At the DFT-PBEsol level, the (110) surface of Pd4AgO8 in C2/m (5.2 Å film) shows a DOS within ~0.2 eV of EF of 0.609 states/eV per atom.
At the TASK level, the (11-20) surface of TaAlN2 in P3m1 (7.8 Å film) shows a DOS within ~0.2 eV of EF of 0.312 states/eV per atom.